crystal & system & theory & remark & ΔBE(F 1s) vs. F bonded to W in WF6(g) [eV] \\
\hline
bare (-111) surface of monoclinic HfO2 & F atom (in F4W; bonded to W; F-W 1.85 Å) of the adsorbed product of the step WF5* → WF4* + F* (earlier: WF6 dissociates at its bond to F), 0.76 nm⁻² coverage & PBEsol ΔSCF on r2SCAN+rVV10 geometries & not checked against measurements; the product may have lower forms; less sure, as electrons probably drifted into a level that the hole pulls down & -2.69 \\